Computed values

orthorhombic RbAuS (space group Cmcm, no. 63)
functional: GW (G0W0@r2SCAN)
computed band gap: 3.2 eV

tetragonal AgHg2InS4 (space group I-42m, no. 121)
functional: WC
ΔH_f: -0.4 eV/atom

Ti2Zn2NiCuAl2 (space group P-4m2)
functional: MS-PBEl
ΔH_f: -0.3 eV/atom

monoclinic Lu3Cu2AgO6 (space group C2/m, no. 12)
functional: r2SCAN+rVV10
cell volume per atom: 15 Å^3/atom